{"compound": "trigonal B5 Ga3 N7 P1", "space_group": "#156", "method": "r2SCAN", "cell volume per atom [Å3/atom]": 8.7}
{"compound": "NbMoSi2C4", "space_group": "P3m1", "system": "P3m1 order with 30% unlike pairs", "method": "r2SCAN", "cell volume per atom [Å3/atom]": 11.9}